Within LAK on r²SCAN geometries, an O atom (bonded to 2 In and 2 Zn; 3.83 Å from the defect) at an O vacancy (charge +2; the missing O was bonded to 1 In and 3 Zn; nearest metals Zn at 1.8 Å, Zn at 2.0 Å, In at 2.7 Å, Zn at 2.7 Å and In at 3.3 Å) in a-InZnO (In:Zn = 2:1) (remark: such values missed their lab check; a learned potential made the glass) is found to have a ¹⁷O C_Q of -2.74 MHz.

Within HSE06 on r²SCAN geometries, an O atom (bonded to 2 Ga and 1 Zn; 3.22 Å from the defect) at interstitial H (charge -1; as a hydroxyl; nearest metals Ga at 2.5 Å, Zn at 2.5 Å, Ga at 2.5 Å, Ga at 2.7 Å and Ga at 2.8 Å) in a-GaZnO (Ga:Zn = 2:1) (remark: such values missed their lab check; a learned potential made the glass; metals trap two of the electrons) is found to have a ¹⁷O C_Q of 5.64 MHz.

Within HSE06 on r²SCAN geometries, an O atom (bonded to 2 Ga and 1 Zn; 3.70 Å from the defect) at interstitial H (charge +1; as a hydroxyl; nearest metals Ga at 2.4 Å, Zn at 2.5 Å, Zn at 2.5 Å, Ga at 2.6 Å and Ga at 2.8 Å) in a-GaZnO (Ga:Zn = 5:1) (remark: such values missed their lab check; a learned potential made the glass) is found to have a ¹⁷O C_Q of 5.37 MHz.

An O atom (bonded to 3 Ga; 2.81 Å from the defect) at an O vacancy (charge +2; the missing O was bonded to 2 Ga and 1 Zn; nearest metals Ga at 2.3 Å, Zn at 2.4 Å, Ga at 2.6 Å, Ga at 3.5 Å and Ga at 3.6 Å) in amorphous multicomponent oxide with In, Ga and Zn cations in a mole ratio of 1:4:1 was studied in HSE06 on r²SCAN geometries (remark: such values missed their lab check; a learned potential made the glass), where its ¹⁷O C_Q equals 5.18 MHz.

An O atom (bonded to 1 In, 2 Ga and 1 Zn at 1.85 to 2.33 Å) in amorphous multicomponent oxide with In, Ga and Zn cations in a mole ratio of 2:3:1 (pristine, quenched model 4) was studied in r²SCAN with semicore states (remark: such values missed their lab check; a learned potential made the glass), where its ¹⁷O C_Q equals 2.60 MHz.

An O atom (bonded to 1 In and 2 Ga at 1.83 to 2.16 Å) in a-InGaO (In:Ga = 2:1) (pristine, quenched model 7) was studied in LAK on r²SCAN geometries (remark: such values missed their lab check; a learned potential made the glass), where its ¹⁷O C_Q equals 2.05 MHz.

Within r2SCAN, an O atom (bonded to 2 In and 1 Ga; 2.48 Å from the defect) at interstitial H (charge -1; as a hydroxyl; nearest metals Ga at 2.4 Å, Ga at 2.5 Å, Zn at 2.5 Å, In at 2.7 Å and In at 2.7 Å) in amorphous multicomponent oxide with In, Ga and Zn cations in a mole ratio of 3:2:1 (remark: such values missed their lab check; a learned potential made the glass; it may ionize in a larger cell; metals trap two of the electrons, and in HSE06 such forms are almost never as stable as charge +1) is found to have a ¹⁷O C_Q of 4.47 MHz and an EFG tensor asymmetry of 0.60.

An O atom (bonded to 2 In and 1 Zn at 1.92 to 2.08 Å) in a-InZnO (In:Zn = 1:2) (pristine, quenched model 5) was studied in LAK on r²SCAN geometries (remark: such values missed their lab check; a learned potential made the glass; the sign means little, as η is near 1), where its ¹⁷O C_Q equals 4.13 MHz.